r2SCAN+rVV10 predicts that Tl3TaSe3S in R3m has a S 3p orbital occupancy per atom of 4.5 and a S 3p-band center vs. VBM (occupied states) of -2.07 eV.
r2SCAN+U gives Ba3Hf2VO9 in C2/m, monoclinic a Ba 5p orbital occupancy per atom of 5.9, a Ba 5p-band center vs. VBM (occupied states) of -11.48 eV, a Hf 5d orbital occupancy per atom of 1.8, a Hf 5d-band center vs. VBM (occupied states) of -3.98 eV, a V 3d orbital occupancy per atom of 2.9 and a V 3d-band center vs. VBM (occupied states) of -3.33 eV.
r2SCAN predicts that CaLaY2Ru in P4/mmm, tetragonal has a La 5d orbital occupancy per atom of 2.4, a centroid of the occupied La 5d PDOS (EF = 0) of -1.63 eV, a La 4f orbital occupancy per atom of 0.2, a centroid of the occupied La 4f PDOS (EF = 0) of -1.47 eV, an Y 4d orbital occupancy per atom of 1.9 and a centroid of the occupied Y 4d PDOS (EF = 0) of -1.58 eV.
r2SCAN predicts that AgPtInO4 in Imma, orthorhombic has an In 5p orbital occupancy per atom of 0.7, an In 5p-band center vs. VBM (occupied states) of -4.51 eV, an O 2p orbital occupancy per atom of 4.9 and an O 2p-band center vs. VBM (occupied states) of -4.02 eV.